{"formula": "Ca5Pd6Sn6", "sg": "Im-3m, no. 229", "xc": "r2SCAN", "interband ε2 (0.5 eV)": 43, "interband ε2 (0.75 eV)": 13, "interband ε2 (1 eV)": 9.1, "interband ε2 (1.25 eV)": 8.8, "interband ε2 (1.5 eV)": 14, "interband ε2 (2 eV)": 20}
{"formula": "ScMg5Pt6", "sg": "Cmmm, no. 65", "xc": "r2SCAN", "interband ε2 (0.5 eV)": 42, "interband ε2 (0.75 eV)": 51, "interband ε2 (1 eV)": 35, "interband ε2 (1.25 eV)": 28, "interband ε2 (1.5 eV)": 25, "interband ε2 (2 eV)": 17}
{"formula": "Sc4RhGa3", "sg": "Pmm2", "xc": "r2SCAN", "interband ε2 (0.5 eV)": 86, "interband ε2 (0.75 eV)": 53, "interband ε2 (1 eV)": 29, "interband ε2 (1.25 eV)": 25, "interband ε2 (1.5 eV)": 22, "interband ε2 (2 eV)": 15}
{"formula": "Ba3Sn4Ge2", "sg": "C2/m, no. 12", "xc": "r2SCAN", "interband ε2 (0.5 eV)": 15, "interband ε2 (0.75 eV)": 11, "interband ε2 (1 eV)": 12, "interband ε2 (1.25 eV)": 11, "interband ε2 (1.5 eV)": 16, "interband ε2 (2 eV)": 18}
{"formula": "Co3InSn2", "sg": "P6/mmm", "xc": "r2SCAN", "interband ε2 (0.5 eV)": 39, "interband ε2 (0.75 eV)": 51, "interband ε2 (1 eV)": 29, "interband ε2 (1.25 eV)": 25, "interband ε2 (1.5 eV)": 23, "interband ε2 (2 eV)": 17}
{"formula": "MgPdPt2", "sg": "P4/mmm, no. 123", "xc": "r2SCAN", "interband ε2 (3 eV)": 11, "interband ε2 (5 eV)": 5.1}
{"formula": "Rh5B2", "sg": "C2/c, no. 15", "xc": "r2SCAN", "interband ε2 (0.5 eV)": 183, "interband ε2 (0.75 eV)": 105, "interband ε2 (1 eV)": 67, "interband ε2 (1.25 eV)": 45, "interband ε2 (1.5 eV)": 34, "interband ε2 (2 eV)": 22}
{"formula": "ZrNi4Sn", "sg": "F-43m, no. 216", "xc": "r2SCAN", "interband ε2 (3 eV)": 17, "interband ε2 (5 eV)": 7.3}
{"formula": "Sn2Sb2Te5", "sg": "P-3m1", "xc": "r2SCAN+rVV10", "interband ε2 (0.5 eV)": 37, "interband ε2 (0.75 eV)": 42, "interband ε2 (1 eV)": 41, "interband ε2 (1.25 eV)": 48, "interband ε2 (1.5 eV)": 51, "interband ε2 (2 eV)": 36}
{"formula": "La2Pd4Al3Sn", "sg": "P-4m2", "xc": "r2SCAN", "interband ε2 (3 eV)": 5.3, "interband ε2 (5 eV)": 6.5}
{"formula": "Ti4Mo3Pt", "sg": "Pmmm, no. 47", "xc": "r2SCAN", "interband ε2 (3 eV)": 18, "interband ε2 (5 eV)": 11}
{"formula": "Hf15In4Al", "sg": "P4/mmm, no. 123", "xc": "r2SCAN", "interband ε2 (3 eV)": 14, "interband ε2 (5 eV)": 7.5}
{"formula": "SrPd4Si2", "sg": "P42/mnm, no. 136", "xc": "r2SCAN", "interband ε2 (3 eV)": 8.5, "interband ε2 (5 eV)": 5.3}
{"formula": "SrCa2AlO", "sg": "P4/mmm, no. 123", "xc": "r2SCAN", "interband ε2 (3 eV)": 9.5, "interband ε2 (5 eV)": 3.5}
{"formula": "BaNi6Ga4", "sg": "P-6m2", "xc": "r2SCAN", "interband ε2 (0.5 eV)": 73, "interband ε2 (0.75 eV)": 51, "interband ε2 (1 eV)": 43, "interband ε2 (1.25 eV)": 35, "interband ε2 (1.5 eV)": 25, "interband ε2 (2 eV)": 18}
{"formula": "NiRu3Ga4", "sg": "Pmmm, no. 47", "xc": "r2SCAN", "interband ε2 (3 eV)": 11, "interband ε2 (5 eV)": 5.9}
{"formula": "MgAl3", "sg": "Pm-3m, no. 221", "xc": "r2SCAN", "interband ε2 (0.5 eV)": 70, "interband ε2 (0.75 eV)": 100, "interband ε2 (1 eV)": 88, "interband ε2 (1.25 eV)": 35, "interband ε2 (1.5 eV)": 26, "interband ε2 (2 eV)": 38}
{"formula": "BaPtGeSi2", "sg": "I4mm, no. 107", "xc": "r2SCAN", "interband ε2 (3 eV)": 17, "interband ε2 (5 eV)": 7.7}
{"formula": "Ba6ZnIn5", "sg": "Cmmm", "xc": "r2SCAN", "interband ε2 (3 eV)": 3.6, "interband ε2 (5 eV)": 3.4}
{"formula": "Mo3Rh3Pd2", "sg": "Immm, no. 71", "xc": "r2SCAN", "interband ε2 (0.5 eV)": 91, "interband ε2 (0.75 eV)": 82, "interband ε2 (1 eV)": 75, "interband ε2 (1.25 eV)": 55, "interband ε2 (1.5 eV)": 50, "interband ε2 (2 eV)": 48}
{"formula": "Cu6Zn2Ga", "sg": "C2/m", "xc": "r2SCAN", "interband ε2 (3 eV)": 9.7, "interband ε2 (5 eV)": 6.5}
{"formula": "ScNi2Zn2", "sg": "C2/m", "xc": "r2SCAN", "interband ε2 (0.5 eV)": 58, "interband ε2 (0.75 eV)": 42, "interband ε2 (1 eV)": 33, "interband ε2 (1.25 eV)": 31, "interband ε2 (1.5 eV)": 24, "interband ε2 (2 eV)": 18}
{"formula": "La2PtCuAs2O2", "sg": "P-4m2, no. 115", "xc": "r2SCAN", "interband ε2 (0.5 eV)": 18, "interband ε2 (0.75 eV)": 9.4, "interband ε2 (1 eV)": 4.1, "interband ε2 (1.25 eV)": 1.6, "interband ε2 (1.5 eV)": 1.5, "interband ε2 (2 eV)": 0.58}
{"formula": "NiIrO4", "sg": "Cmmm, no. 65", "xc": "r2SCAN+U", "interband ε2 (0.5 eV)": 7.2, "interband ε2 (0.75 eV)": 15, "interband ε2 (1 eV)": 15, "interband ε2 (1.25 eV)": 11, "interband ε2 (1.5 eV)": 12, "interband ε2 (2 eV)": 13}